First-principles data

Calculations on Ga$_6$ZrHf in I4mm with PET-OMat-S (machine-learned potential) yield an elastic constant C44 of 46.78 GPa.
With PET-OMat-S (machine-learned potential), we obtain for Al$_{10}$RhTi$_5$ in P4mm an elastic constant C44 of 85.45 GPa, a Poisson's ratio (Hill average) of 0.246, a longitudinal speed of sound in a polycrystal of 7.099 km/s, a transverse speed of sound in a polycrystal of 4.120 km/s and an elastic Debye temperature of 543.2 K.
With PET-OMat-S (machine-learned potential), we obtain for ZrHf$_4$C$_5$ in I4/mmm an elastic constant C44 of 151.2 GPa, a Poisson's ratio (Hill average) of 0.212, a longitudinal speed of sound in a polycrystal of 6.304 km/s, a transverse speed of sound in a polycrystal of 3.813 km/s and an elastic Debye temperature of 538.7 K.
Calculations on CdB$_2$HfO$_6$ in R-3 with MACE-MPA-0 (machine-learned potential) yield an elastic constant C44 of 45.06 GPa.